Simulation summary

Q: What does LAK on r2SCAN geometries give for an In atom (bonded to 6 O; 2.74 Å from the defect) at interstitial H (charge +1; as a hydroxyl; nearest metals Ga at 2.5 Å, Ga at 2.5 Å, Zn at 2.6 Å, In at 2.7 Å and In at 2.7 Å) in amorphous phase of In-Ga-Zn-O with 2:1:2 cation stoichiometry (remark: such values missed their lab check, which had only other elements; a learned potential made the glass; includes a lasting rearrangement of the glass)?
A: The ¹¹⁵In nuclear quadrupole coupling constant (C_Q) is -199 MHz.

Task: estimate the DFT (r2SCAN) result for an In atom (bonded to 5 O; 3.02 Å from the defect) at interstitial H (charge -1; as H on metal; nearest metals Zn at 1.7 Å, In at 2.1 Å, In at 2.2 Å, In at 3.0 Å and In at 3.0 Å) in amorphous In-Zn oxide (In:Zn = 2:1) (remark: such values missed their lab check, which had only other elements; a learned potential made the glass; usually not the lowest form at this charge).
Answer: ¹¹⁵In nuclear quadrupole coupling constant (C_Q) 110 MHz and EFG tensor asymmetry 0.66

Task: estimate the HSE06 on r2SCAN geometries result for an In atom (bonded to 5 O; 2.20 Å from the defect) at an O vacancy (charge +2; the missing O was bonded to 3 In; nearest metals In at 2.2 Å, In at 2.4 Å, In at 2.7 Å, Ga at 2.8 Å and Zn at 3.3 Å) in amorphous phase of In-Ga-Zn-O with 2:3:1 cation stoichiometry (remark: such values missed their lab check, which had only other elements; a learned potential made the glass).
Answer: ¹¹⁵In nuclear quadrupole coupling constant (C_Q) 224 MHz

Q: What does HSE06 on r2SCAN geometries give for an In atom (bonded to 5 O; to 4 O without the defect; 3.39 Å from the defect) at interstitial H (charge -1; as a hydroxyl; nearest metals In at 2.6 Å, In at 2.6 Å, In at 2.7 Å, Ga at 3.1 Å and In at 3.1 Å) in amorphous phase of In-Ga-Zn-O with 4:1:1 cation stoichiometry (remark: such values missed their lab check, which had only other elements; a learned potential made the glass; metals trap two of the electrons, and in HSE06 such forms are almost never as stable as charge +1; includes a lasting rearrangement of the glass)?
A: The ¹¹⁵In nuclear quadrupole coupling constant (C_Q) is 219 MHz.

Q: What does HSE06 on r2SCAN geometries give for an In atom (bonded to 5 O; 3.99 Å from the defect) (the lower in coupling of 2 such) at an O vacancy with one H 2.2 Å away (charge -1; as H on metal; the missing O was bonded to 1 In, 1 Ga and 2 Zn; the metals nearest to the vacant site are Zn at 1.4 Å, Ga at 1.5 Å, Zn at 2.0 Å, In at 2.4 Å and Zn at 3.4 Å) in amorphous phase of In-Ga-Zn-O with 4:2:3 cation stoichiometry (remark: such values missed their lab check, which had only other elements; a learned potential made the glass; it may ionize in a larger cell; metals trap two of the electrons, and in HSE06 such forms are almost never as stable as charge +1)?
A: The ¹¹⁵In nuclear quadrupole coupling constant (C_Q) is -178 MHz.

Task: estimate the DFT (r2SCAN) result for an In atom (bonded to 6 O at 2.03 to 2.23 Å) in amorphous In-Ga oxide (In:Ga = 1:1) (defect-free, quenched sample 7) (remark: such values missed their lab check, which had only other elements; a learned potential made the glass; the sign means little, as η is near 1).
Answer: ¹¹⁵In nuclear quadrupole coupling constant (C_Q) 115 MHz and EFG tensor asymmetry 0.95

Q: What does LAK on r2SCAN geometries give for an In atom (bonded to 5 O; to 6 O without the defect; 2.34 Å from the defect) at interstitial H (charge -1; as a hydroxyl; nearest metals In at 2.3 Å, In at 2.6 Å, In at 2.7 Å, In at 2.9 Å and In at 3.0 Å) in amorphous In₂O₃ (remark: such values missed their lab check, which had only other elements; a learned potential made the glass; metals trap two of the electrons, and in HSE06 such forms are almost never as stable as charge +1; includes a lasting rearrangement of the glass; the sign means little, as η is near 1)?
A: The ¹¹⁵In nuclear quadrupole coupling constant (C_Q) is 157 MHz.

Task: estimate the DFT (r2SCAN) result for an In atom (neighbours O at 2.07, 2.14, 2.15, 2.15 and 2.19 Å; nearest metal Zn at 3.02 Å; 2.54 Å from the defect) at an O vacancy (charge +2; the missing O was bonded to 2 In and 1 Zn; nearest metals Zn at 2.1 Å, In at 2.5 Å, In at 2.5 Å, Zn at 2.6 Å and In at 3.4 Å) in amorphous In-Zn oxide (In:Zn = 5:1) (remark: such values missed their lab check, which had only other elements; a learned potential made the glass).
Answer: ¹¹⁵In nuclear quadrupole coupling constant (C_Q) -246 MHz and EFG tensor asymmetry 0.57

Task: estimate the DFT (r2SCAN) result for an In atom (bonded to 5 O at 2.05 to 2.46 Å) in amorphous indium gallium oxide with an atomic In:Ga ratio of 3:1 (defect-free, quenched sample 6) (remark: such values missed their lab check, which had only other elements; a learned potential made the glass; the sign means little, as η is near 1).
Answer: ¹¹⁵In nuclear quadrupole coupling constant (C_Q) -97 MHz and EFG tensor asymmetry 0.92

Task: estimate the HSE06 on r2SCAN geometries result for an In atom (bonded to 5 O; 3.78 Å from the defect) at an O vacancy holding one H (charge -1; as H on metal; the missing O was bonded to 2 Ga and 1 Zn; nearest metals Zn at 1.6 Å, Ga at 1.7 Å, Ga at 1.9 Å, Ga at 3.2 Å and Ga at 3.2 Å) in amorphous phase of In-Ga-Zn-O with 1:4:1 cation stoichiometry (remark: such values missed their lab check, which had only other elements; a learned potential made the glass; metals trap two of the electrons, and in HSE06 such forms are almost never as stable as charge +1).
Answer: ¹¹⁵In nuclear quadrupole coupling constant (C_Q) -310 MHz

Task: estimate the HSE06 on r2SCAN geometries result for an In atom (bonded to 6 O; 3.40 Å from the defect) (the higher in coupling of 2 such) at an O vacancy holding one H (charge +1; as H on metal; the missing O was bonded to 2 In and 1 Ga; nearest metals In at 1.9 Å, In at 2.1 Å, Ga at 2.7 Å, Ga at 3.1 Å and Ga at 3.4 Å) in amorphous phase of In-Ga-Zn-O with 3:2:1 cation stoichiometry (remark: such values missed their lab check, which had only other elements; a learned potential made the glass).
Answer: ¹¹⁵In nuclear quadrupole coupling constant (C_Q) -217 MHz

Q: What does DFT (r2SCAN) give for an In atom (bonded to 5 O at 2.07 to 2.27 Å) in amorphous phase of In-Ga-Zn-O with 10:1:1 cation stoichiometry (defect-free, quenched sample 7) (remark: such values missed their lab check, which had only other elements; a learned potential made the glass)?
A: The ¹¹⁵In nuclear quadrupole coupling constant (C_Q) is 162 MHz and the EFG tensor asymmetry is 0.51.

Q: What does DFT (r2SCAN) give for an In atom (with a share of the trapped electrons; neighbours O at 2.07, 2.16, 2.24 and 2.38 Å; nearest metal In at 2.90 Å; 3.94 Å from the defect) at interstitial H (charge -1; as a hydroxyl; nearest metals Zn at 2.3 Å, Zn at 2.4 Å, Zn at 2.5 Å, In at 2.9 Å and Zn at 2.9 Å) in amorphous phase of In-Ga-Zn-O with 5:1:6 cation stoichiometry (remark: such values missed their lab check, which had only other elements; a learned potential made the glass; it may ionize in a larger cell; metals trap two of the electrons, and in HSE06 such forms are almost never as stable as charge +1; includes a lasting rearrangement of the glass)?
A: The ¹¹⁵In nuclear quadrupole coupling constant (C_Q) is -308 MHz and the EFG tensor asymmetry is 0.33.

Task: estimate the DFT (r2SCAN) result for an In atom (bonded to 5 O and 1 H; to 6 O without the defect; 2.36 Å from the defect) at an O vacancy holding two H (charge +2; as one H on metal and a hydroxyl; the missing O was bonded to 3 In and 1 Zn; nearest metals In at 2.0 Å, Zn at 2.3 Å, In at 2.4 Å, In at 2.8 Å and Zn at 2.8 Å) in amorphous phase of In-Ga-Zn-O with 2:1:3 cation stoichiometry (remark: such values missed their lab check, which had only other elements; a learned potential made the glass).
Answer: ¹¹⁵In nuclear quadrupole coupling constant (C_Q) 157 MHz and EFG tensor asymmetry 0.77

Task: estimate the LAK on r2SCAN geometries result for an In atom (bonded to 6 O; 3.22 Å from the defect) at an O vacancy with one H 3.3 Å away (charge -1; as H on metal; the missing O was bonded to 3 In and 1 Zn; the metals nearest to the vacant site are In at 1.7 Å, In at 2.1 Å, In at 2.5 Å, In at 2.7 Å and Zn at 3.7 Å) in amorphous phase of In-Ga-Zn-O with 3:1:2 cation stoichiometry (remark: such values missed their lab check, which had only other elements; a learned potential made the glass; it may ionize in a larger cell; metals trap two of the electrons, and in HSE06 such forms are almost never as stable as charge +1).
Answer: ¹¹⁵In nuclear quadrupole coupling constant (C_Q) 173 MHz

Q: What does DFT (r2SCAN) give for an In atom (bonded to 6 O at 2.12 to 2.30 Å) in amorphous indium gallium oxide with an atomic In:Ga ratio of 1:5 (defect-free, quenched sample 8) (remark: such values missed their lab check, which had only other elements; a learned potential made the glass; the sign means little, as η is near 1)?
A: The ¹¹⁵In nuclear quadrupole coupling constant (C_Q) is 191 MHz and the EFG tensor asymmetry is 0.92.

Task: estimate the DFT (r2SCAN) result for an In atom (neighbours O at 2.03, 2.24, 2.28, 2.33 and 2.33 Å; H at 1.86 Å; nearest metal Ga at 3.15 Å; 1.86 Å from the defect) at interstitial H (charge -1; as H on metal; nearest metals In at 1.9 Å, In at 1.9 Å, Ga at 3.2 Å, Ga at 3.3 Å and Ga at 3.3 Å) in amorphous phase of In-Ga-Zn-O with 3:1:1 cation stoichiometry (remark: such values missed their lab check, which had only other elements; a learned potential made the glass; usually not the lowest form at this charge).
Answer: ¹¹⁵In nuclear quadrupole coupling constant (C_Q) -242 MHz and EFG tensor asymmetry 0.80

Q: What does HSE06 on r2SCAN geometries give for an In atom (bonded to 6 O; 2.56 Å from the defect) at interstitial H (charge -1; as a hydroxyl; nearest metals Zn at 2.3 Å, Zn at 2.5 Å, In at 2.6 Å, In at 2.6 Å and In at 2.8 Å) in amorphous indium zinc oxide with an atomic In:Zn ratio of 1:2 (remark: such values missed their lab check, which had only other elements; a learned potential made the glass; it may ionize in a larger cell; metals trap two of the electrons, and in HSE06 such forms are almost never as stable as charge +1; includes a lasting rearrangement of the glass)?
A: The ¹¹⁵In nuclear quadrupole coupling constant (C_Q) is 71 MHz.

Q: What does HSE06 on r2SCAN geometries give for an In atom (neighbours O at 2.07, 2.09, 2.16, 2.23, 2.37 and 2.55 Å; nearest metal Ga at 3.20 Å; 3.06 Å from the defect) at interstitial H (charge +1; as a hydroxyl; nearest metals In at 2.5 Å, In at 2.5 Å, In at 2.8 Å, In at 3.0 Å and In at 3.1 Å) in amorphous indium gallium oxide with an atomic In:Ga ratio of 2:1 (remark: such values missed their lab check, which had only other elements; a learned potential made the glass; the sign means little, as η is near 1)?
A: The ¹¹⁵In nuclear quadrupole coupling constant (C_Q) is 315 MHz and the EFG tensor asymmetry is 0.90.

Q: What does DFT (r2SCAN) give for an In atom (bonded to 4 O; to 5 O without the defect; 2.40 Å from the defect) at an O vacancy holding one H (charge +1; as H on metal; the missing O was bonded to 1 In and 3 Zn; nearest metals Zn at 2.1 Å, Zn at 2.2 Å, Zn at 2.4 Å, In at 2.4 Å and Zn at 3.1 Å) in amorphous indium zinc oxide with an atomic In:Zn ratio of 1:5 (remark: such values missed their lab check, which had only other elements; a learned potential made the glass)?
A: The ¹¹⁵In nuclear quadrupole coupling constant (C_Q) is -147 MHz and the EFG tensor asymmetry is 0.79.

Q: What does LAK on r2SCAN geometries give for an In atom (bonded to 5 O; 2.93 Å from the defect) at an O vacancy holding two H (charge +2; as one H on metal and a hydroxyl; the missing O was bonded to 3 In and 1 Zn; nearest metals Zn at 1.8 Å, In at 2.2 Å, In at 2.3 Å, In at 2.8 Å and In at 3.0 Å) in amorphous indium zinc oxide with an atomic In:Zn ratio of 1:1 (remark: such values missed their lab check, which had only other elements; a learned potential made the glass)?
A: The ¹¹⁵In nuclear quadrupole coupling constant (C_Q) is -75 MHz.

Task: estimate the HSE06 on r2SCAN geometries result for an In atom (with a share of the trapped electrons; neighbours O at 2.16, 2.24, 2.28, 2.31 and 2.34 Å; nearest metal In at 3.15 Å; 1.87 Å from the defect) at an O vacancy (charge 0; the missing O was bonded to 4 In; nearest metals In at 1.8 Å, In at 1.9 Å, In at 1.9 Å, In at 3.6 Å and In at 3.7 Å) in amorphous In-Ga-Zn oxide (In:Ga:Zn = 5:1:3) (remark: such values missed their lab check, which had only other elements; a learned potential made the glass).
Answer: ¹¹⁵In nuclear quadrupole coupling constant (C_Q) 126 MHz and EFG tensor asymmetry 0.67

Q: What does HSE06 on r2SCAN geometries give for an In atom (with a share of the trapped electrons; neighbours O at 2.23, 2.23, 2.25 and 2.41 Å; nearest metal In at 2.98 Å; 1.84 Å from the defect) at an O vacancy holding one H (charge -1; as H on metal; the missing O was bonded to 3 In; nearest metals In at 1.7 Å, In at 1.8 Å, In at 2.2 Å, Zn at 3.1 Å and In at 3.2 Å) in amorphous InGaZnO₄ (remark: such values missed their lab check, which had only other elements; a learned potential made the glass; it may ionize in a larger cell; metals trap two of the electrons, and in HSE06 such forms are almost never as stable as charge +1; the sign means little, as η is near 1)?
A: The ¹¹⁵In nuclear quadrupole coupling constant (C_Q) is -137 MHz and the EFG tensor asymmetry is 0.87.

Task: estimate the HSE06 on r2SCAN geometries result for an In atom (bonded to 5 O; 3.27 Å from the defect) at an O vacancy (charge +2; the missing O was bonded to 1 In and 3 Zn; nearest metals Zn at 2.1 Å, Zn at 2.1 Å, In at 2.5 Å, Zn at 2.8 Å and In at 3.3 Å) in amorphous indium zinc oxide with an atomic In:Zn ratio of 1:3 (remark: such values missed their lab check, which had only other elements; a learned potential made the glass).
Answer: ¹¹⁵In nuclear quadrupole coupling constant (C_Q) -98 MHz